## FePTe (P21/c)
HSE06 results
computed band gap: 1.74 eV